| Compound | Space group | System | Functional | Result | expt. |
|---|---|---|---|---|---|
| CsAu2F7 | P1 | - | DFT (r2SCAN) | density 5.72 g/cc; E_coh per atom 2.99 eV/atom | - |
| monoclinic sodium tin selenide Na₂SnSe₃ | Cc, monoclinic | - | r²SCAN+rVV10 | enthalpy of formation -0.90 eV/atom | - |
| YBi2O4Cl | P4/mmm | - | DFT (r2SCAN) | ion-clamped dielectric constant 5.14 | - |
| monoclinic SrSbS₂F | P2₁/m, monoclinic | - | hybrid DFT (HSE06) | theoretical min. direct gap 0.78 eV | - |
| PaHfTc2 | Fm-3m | - | DFT (r2SCAN) | theoretical band-gap energy 0.00 eV | - |
| leucite (AlKSi₂O₆) | I4₁/a, tetragonal | - | r²SCAN+rVV10 | density 2.52 g/cc; signed distance to the hull of all other phases (positive above) 10 meV per atom; E_coh per atom 6.20 eV/atom | density 2.461 g/cm³ (leucite, X-ray), cohesive energy 5.7718 eV per atom (leucite, 298 K, thermochemical) |
| tetragonal Na-Li-Sn compound NaLi₂Sn₂ | P4/mbm, tetragonal | - | DFT (r2SCAN) | enthalpy of formation -0.30 eV/atom | - |
| hexagonal lithium hydride LiH | P6₃/mmc, hexagonal | - | r²SCAN+rVV10 | signed distance to the hull of all other phases (positive above) 26 meV per atom | - |
| tetragonal Li-Mg-In compound LiMgIn₅ | P4/mmm, tetragonal | - | DFT (r2SCAN) | α_sol (flat surface) 16 %; −ε1/ε2 at 250 nm 3.84; spectral reflectance at 250 nm 83 %; visible light transmittance of a film 10 nm thick 16 %; absolute reflectance anisotropy between polarizations at 250 nm 0 points; second-highest principal plasma energy divided by the highest 0.95 | - |
| cubic Sc-Mg-Tl compound Sc₂MgTl | Fm3̄m, cubic | - | DFT-PBEsol | enthalpy of formation -0.24 eV/atom | - |
| hexagonal lithium beryllium silicide Li₂BeSi | P6₃/mmc, hexagonal | - | DFT (r2SCAN) | electron-phonon resistivity at 300 K along the direction of highest conductivity 19.72 μΩ-cm | - |
| orthorhombic VCsTeO₆ | Ima2, orthorhombic | - | hybrid DFT (HSE06) | theoretical min. direct gap 3.59 eV; density 5.28 g/cc | - |
| trigonal strontium magnesium bismuth hydride SrMgBiH | P3̄m1, trigonal | - | DFT-PBEsol | magnetization M 0.00 μ_B/atom | - |
| orthorhombic Li-Bi compound Li₅Bi₆ | Immm, orthorhombic | - | DFT-PBE | volume 25.2 Å^3/atom | - |
| monoclinic FePS | P2₁/c, monoclinic | temperature: 300 | Boltzmann equation in PET-MAD, on a structure that the potential relaxed and DFT didn't | directionally averaged lattice contribution to the thermal conductivity at 300 K (MLFF + BTE) 67.74 W/mK; κL along the highest-κL direction (BTE, MLIP, 300 K) 69.78 W/mK; lattice contribution to the thermal conductivity at 300 K, minimized over direction (Boltzmann equation, ML interatomic potential) 66.36 W/mK; lattice thermal conductivity anisotropy ratio κ_max/κ_min at 300 K (BTE, machine-learned potential) 1.05; average lattice thermal conductivity without isotope scattering at 300 K from the Boltzmann transport equation with a machine-learned interatomic potential 71.32 W/mK; average phonon linewidth as a percentage of frequency at 300 K from a BTE calculation with a machine learning potential (MLP) 0.1 % | - |
| orthorhombic zirconium antimonide ZrSb₂ | Pnma, orthorhombic | - | DFT (r2SCAN) | mean imaginary relative permittivity ε″ due to interband transitions in the 800–2500 nm range 27.6; spectrally averaged (700–1350 nm) volume-normalised absorption of a small nanosphere in water 3.5 μm² per μm³; spectrally averaged (400–700 nm) volume-normalised absorption of a small nanosphere in water 8.1 μm² per μm³ | - |
| KAg2As | Pmmn | - | DFT (r2SCAN) | enthalpy of formation -0.18 eV/atom | - |
| Pb(OH)I | Pnma | - | r²SCAN+rVV10 | me* 0.63 m₀ | - |
| tetragonal Mn-Fe-Ni compound Mn₂FeNi₂ | I4/mmm, tetragonal | - | DFT (r2SCAN) | density 7.67 g/cc; signed distance to the hull of all other phases (positive above) 108 meV per atom; E_coh per atom 4.21 eV/atom; DOS at the Fermi level 0.61 per eV per atom | - |
| cubic zirconium sulfide Zr₃S₄ | Pm3̄m, cubic | - | r²SCAN+rVV10 | enthalpy of formation -1.75 eV/atom | - |
| rhombohedral lutetium indium tin telluride Lu₃In₃SnTe₇ | R3, rhombohedral | - | r²SCAN+rVV10 | εs 27.0 | - |
| orthorhombic VTa₂SiC | Cmcm, orthorhombic | - | DFT (r2SCAN) | density 11.23 g/cc; signed distance to the hull of all other phases (positive above) 42 meV per atom; E_coh per atom 7.23 eV/atom; DOS at the Fermi level 0.44 per eV per atom | - |
| trigonal Cs-Pt-Au compound Cs₂PtAu | P3̄m1, trigonal | - | r²SCAN+rVV10 | spectral width of the transparent region above the lowest plasmon frequency 0.00 eV; width of the photon-energy range with indefinite permittivity 1.94 eV; C* (CIE L*C*h) 10; L* colour parameter 64; a* 6; CIELAB b* 8 | - |
| monoclinic Cs₃BAs₂ | C2/c, monoclinic | - | G0W0 from r²SCAN | offset of the lowest direct bandgap above the fundamental bandgap in one-shot GW before excitonic corrections 0.14 eV | - |